MgFeCr$_{4}$O$_{8}$ in Imm2, V$_{Cr}$ (q = 0) center (site 1 of 2), 28 atoms/cell by r²SCAN → mean density of states in a window of roughly ±0.4 eV centred on E$_{F}$ 0.156 states/eV per atom, spin polarization around the Fermi energy -18.45 %, total spin moment per cell 6.988 Bohr magnetons, largest atomic spin magnetic moment 3.765 Bohr magnetons
Zr$_{4}$InGeN$_{2}$ in P$\bar{6}$m2, N$_{i}$ (q = 0) center, 32 atoms/cell by PBEsol → mean density of states in a window of roughly ±0.4 eV centred on E$_{F}$ 0.412 states/eV per atom
Ni (nickel) in Fm$\bar{3}$m, (1 1 1)-oriented surface, 10.0 Å thin film by LDA (remark: doubtful: it includes the strain energy of another functional's geometry) → E$_{surf}$ 2.5 J/m² [experiment: Ni (Fm-3m): mean surface energy = 2.28 J/m² (solid-vapor surface)]
ordered La$_{2}$Br$_{2.5}$Cl$_{0.5}$ in C2/m, V$_{Br}$ (q = 0) center (site 2 of 3), 30-atom supercell, elemental reference states by HSE06 (remark: doubtful: it includes the strain energy of another functional's geometry) → energy of formation 3.9 eV